[r2SCAN] Hg2OS (space group I-42d): unit cell dimension a = 5.559 angstrom, c = 11.19 angstrom, volumetric mass density = 8.630 g/cc, mean nearest-neighbour (NN) spacing = 2.351 angstrom, mean Hg–neighbor distance (4 nearest neighbors) = 2.420 angstrom
[r2SCAN] Rh2Ga5 (space group P-1): unit cell dimension a = 4.753 angstrom, b lattice parameter = 6.953 angstrom, c = 7.358 angstrom